Simulation summary

HSE06 hybrid DFT predicts that a cubic PtAsP(100) slab (No. 198) (outermost layer AsP, subsurface Pt, from the bulk band edges) has an EA of 4.61 eV.